Calculated properties

compound, space group, method, elastic constant C44 [GPa], Poisson's ratio (Hill average), longitudinal speed of sound in a polycrystal [km/s], transverse speed of sound in a polycrystal [km/s], elastic Debye temperature [K]
RhLiNa₂H₆, P-3m1, MACE-MPA-0 (machine-learned potential), 4.61, 0.281, 4.387, 2.420, 350.4